Computed values

Q: What does PBEsol give for Sc2RuGeSi (space group C2/m)?
A: The θD from the mean sound velocity is 447.2 K.

Q: What does PBEsol give for AgNiSe₃ (space group C2/m)?
A: The θD from the mean sound velocity is 222.9 K.